First-principles data

PBEsol, with HSE06's band energies predicts that 1T-ZrS2 has a weighted electron mobility μ(m*_DOS/m_e)^(3/2) of 89 cm2/V·s and an electron mobility along [001] (tetragonal) or [0001] (trigonal or hexagonal) of 13 cm2/V·s.
PBEsol, with HSE06's band energies gives CaCuSF (P4/nmm) a weighted electron mobility μ(m*_DOS/m_e)^(3/2) of 19 cm2/V·s and a μ_n (∥ c) of 69 cm2/V·s.
PBEsol, with HSE06's band energies gives BaCeN2 (P63/mmc) a weighted electron mobility μ(m*_DOS/m_e)^(3/2) of 120 cm2/V·s, a product of the hole mobility and the 3/2 power of the relative DOS effective mass of 89 cm2/V·s, an ab-plane hole mobility μ_h for tetragonal, trigonal or hexagonal symmetry of 56 cm2/V·s, an electron mobility along [001] (tetragonal) or [0001] (trigonal or hexagonal) of 100 cm2/V·s and an ambipolar carrier mobility of 72 cm2/V·s.
PBEsol, with HSE06's band energies gives Au2BaS2 (I4_1/amd) a weighted electron mobility μ(m*_DOS/m_e)^(3/2) of 32 cm2/V·s and a μ_n (∥ c) of 52 cm2/V·s.
PBEsol, with HSE06's band energies predicts that ZnCa4O5 (I4) has a weighted electron mobility μ(m*_DOS/m_e)^(3/2) of 19 cm2/V·s and an electron mobility along [001] (tetragonal) or [0001] (trigonal or hexagonal) of 76 cm2/V·s.
PBEsol, with HSE06's band energies gives rutile GeO2 (P42/mnm) a weighted electron mobility μ(m*_DOS/m_e)^(3/2) of 58 cm2/V·s and an electron mobility along [001] (tetragonal) or [0001] (trigonal or hexagonal) of 510 cm2/V·s.
PBEsol, with HSE06's band energies predicts that GaZn2CuS4 (I-42m) has a weighted electron mobility μ(m*_DOS/m_e)^(3/2) of 52 cm2/V·s and a μ_n (∥ c) of 560 cm2/V·s.
PBEsol, with HSE06's band energies gives scheelite-type WSrO4 (carriers: electrons) a weighted electron mobility μ(m*_DOS/m_e)^(3/2) of 17 cm2/V·s, an electron momentum scattering time of 5 fs, an absolute value of the Seebeck coefficient S at n = 10¹⁸ cm⁻³ (n-type, same model) of 610 uV/K and a DOS effective mass m*_d of electrons with HSE06 band energies of 3.74 m_0.
PBEsol, with HSE06's band energies gives ErTlS2 (R-3m) a weighted electron mobility μ(m*_DOS/m_e)^(3/2) of 43 cm2/V·s and an electron mobility along [001] (tetragonal) or [0001] (trigonal or hexagonal) of 20 cm2/V·s.
PBEsol, with HSE06's band energies predicts that CaP (P-62m) has a weighted electron mobility μ(m*_DOS/m_e)^(3/2) of 55 cm2/V·s, a product of the hole mobility and the 3/2 power of the relative DOS effective mass of 39 cm2/V·s, an ab-plane hole mobility μ_h for tetragonal, trigonal or hexagonal symmetry of 74 cm2/V·s, an electron mobility along [001] (tetragonal) or [0001] (trigonal or hexagonal) of 240 cm2/V·s and an ambipolar carrier mobility of 90 cm2/V·s.
PBEsol, with HSE06's band energies gives AlGaAg2S4 (I-4) a weighted electron mobility μ(m*_DOS/m_e)^(3/2) of 37 cm2/V·s and an electron mobility along [001] (tetragonal) or [0001] (trigonal or hexagonal) of 370 cm2/V·s.
PBEsol, with HSE06's band energies predicts that HfMgN2 (I4_1/amd) has a weighted electron mobility μ(m*_DOS/m_e)^(3/2) of 110 cm2/V·s and an electron mobility along [001] (tetragonal) or [0001] (trigonal or hexagonal) of 150 cm2/V·s.
PBEsol, with HSE06's band energies predicts that BeLiP (P4/nmm) has a weighted electron mobility μ(m*_DOS/m_e)^(3/2) of 75 cm2/V·s, an electron mobility along [001] (tetragonal) or [0001] (trigonal or hexagonal) of 88 cm2/V·s and a CB valley factor of 1.5.
PBEsol, with HSE06's band energies gives delafossite AgAlO2 (R-3m) a weighted electron mobility μ(m*_DOS/m_e)^(3/2) of 70 cm2/V·s and an electron mobility along [001] (tetragonal) or [0001] (trigonal or hexagonal) of 240 cm2/V·s.
PBEsol, with HSE06's band energies predicts that HgLi2SiTe4 (I-42m) has a weighted electron mobility μ(m*_DOS/m_e)^(3/2) of 39 cm2/V·s and an electron mobility along [001] (tetragonal) or [0001] (trigonal or hexagonal) of 380 cm2/V·s.
PBEsol, with HSE06's band energies gives AgZn2AlO4 (I-42m) a weighted electron mobility μ(m*_DOS/m_e)^(3/2) of 27 cm2/V·s and an electron mobility along [001] (tetragonal) or [0001] (trigonal or hexagonal) of 150 cm2/V·s.